Computed values

1. Sr7Sb4 (space group C2/m): r2SCAN net magnetization 0.0 Bohr magnetons per atom
2. tetragonal LiMgMnH6 (space group I-4m2): r2SCAN net magnetization 0.0 Bohr magnetons per atom
3. La2SCl2 (space group P-3m1): PBE net magnetization 0.0 Bohr magnetons per atom
4. monoclinic CuCr2O7 (space group C2/c): r2SCAN+U (remark: the magnetic order is undecided) net magnetization 0.0 Bohr magnetons per atom
5. hexagonal RbPaSe3 (space group P63/mmc): r2SCAN+rVV10 net magnetization 0.0 Bohr magnetons per atom
6. tetragonal Rb2MnOF4 (space group P4/mmm): r2SCAN+U net magnetization 0.0 Bohr magnetons per atom
7. monoclinic La2NiVO6 (space group P21/c): r2SCAN+U net magnetization 0.0 Bohr magnetons per atom
8. rhombohedral Ag2MnO3 (space group R-3m): r2SCAN+U net magnetization 0.5 Bohr magnetons per atom
9. tetragonal InOs2O6 (space group P42/mnm): r2SCAN net magnetization 0.0 Bohr magnetons per atom
10. trigonal NaSbF6 (space group P312): HSE06 net magnetization 0.0 Bohr magnetons per atom
11. orthorhombic ZrMn2Co2P2 (space group Pnnm): r2SCAN (remark: the magnetic order is undecided) net magnetization 1.1 Bohr magnetons per atom
12. cubic Au2CuAl (space group Fm-3m): r2SCAN net magnetization 0.0 Bohr magnetons per atom
13. Fe3VO6 (space group Pna21): r2SCAN+U net magnetization 0.3 Bohr magnetons per atom
14. hexagonal CsLuO2 (space group P63/mmc): r2SCAN+rVV10 net magnetization 0.0 Bohr magnetons per atom
15. tetragonal NaAlGe2O6 (space group P-4): r2SCAN net magnetization 0.0 Bohr magnetons per atom
16. rhombohedral Co2Cr3RhS8 (space group R-3m): r2SCAN net magnetization 0.2 Bohr magnetons per atom
17. triclinic Na2TlFe3O6 (space group P1): r2SCAN net magnetization 0.0 Bohr magnetons per atom
18. tetragonal CoGa2 (space group P4/mmm): r2SCAN (remark: the magnetic order is undecided) net magnetization 0.0 Bohr magnetons per atom
19. Sr2Mn2N3 (space group C2/c): PBE net magnetization 0.0 Bohr magnetons per atom
20. orthorhombic Ca2CuAlSi2 (space group Pmmn): PBE net magnetization 0.0 Bohr magnetons per atom
21. rhombohedral KBiTe2 (space group R-3m): r2SCAN+rVV10 net magnetization 0.0 Bohr magnetons per atom
22. tetragonal Gd2Cu2InH2 (space group P4/mbm): r2SCAN net magnetization 0.0 Bohr magnetons per atom
23. half-Heusler MgNiBi (space group F-43m): PBE net magnetization 0.0 Bohr magnetons per atom
24. orthorhombic FeO(OH) (space group Pca21): r2SCAN+rVV10 net magnetization 0.0 Bohr magnetons per atom
25. monoclinic KCuCl3 (space group C2/m): HSE06 net magnetization 0.0 Bohr magnetons per atom
26. (CNCl)4(CCl4) (space group I-4): r2SCAN+D4 net magnetization 0.0 Bohr magnetons per atom
27. rhombohedral CsBiCl6 (space group R-3m): r2SCAN+rVV10 net magnetization 0.0 Bohr magnetons per atom
28. rhombohedral Ba2Fe2O5 (space group R-3m): r2SCAN net magnetization 0.0 Bohr magnetons per atom
29. Ba2CoNbO6 (space group I4/mmm): r2SCAN+U net magnetization 0.0 Bohr magnetons per atom
30. monoclinic BiHgO2Br (space group C2/c): r2SCAN+D4 net magnetization 0.0 Bohr magnetons per atom
31. trigonal HfZrSe2S2 (space group P3m1): r2SCAN+rVV10 net magnetization 0.0 Bohr magnetons per atom
32. orthorhombic MgCO3 (space group Pnma): r2SCAN net magnetization 0.0 Bohr magnetons per atom